Simulation summary

At the DFT-PBEsol level, Al2InN4Sc in No. 156 ((10-10) plane strained biaxially by -2%) (remark: without LO-TO splitting) shows a highest zone-center phonon of 769 cm⁻¹.